DFT results

Sc2AlN3 in C2/m, #12 by GGA-PBEsol (remark: doubtful: the gap is so narrow that the bands may be inverted) → CBM effective mass 0.22 m0
MgZn2O3 in P3m1, #156, (0001) plane strained biaxially by +3% by rigid-ion Morse (force field) → energy difference ΔE with respect to the unstrained lattice 7.497 meV/atom, mean in-plane stress (negative in compression) 1.686 GPa